DFT results

At the HSE06 on r2SCAN geometries level, an O vacancy (charge +1; the missing O was bonded to 3 In and 1 Ga; nearest metals In at 2.1 Å, In at 2.3 Å, Ga at 2.7 Å, In at 2.8 Å and In at 3.6 Å) in amorphous InGaZnO4 cooled from the melt at 270 K/ps (remark: not checked against measurements; a learned potential made the glass; it may ionize in a larger cell; this form is never the stable one in HSE06) shows an rms width of the whole ESR spectrum from In, Ga and H hyperfine coupling of 576.0 mT, a standard deviation σ of the entire In, Ga and H hyperfine pattern in ESR after removing the nucleus with the largest contribution of 32.9 mT and a spin delocalization (participation ratio, fraction of the ~170-atom cell) of 0.027.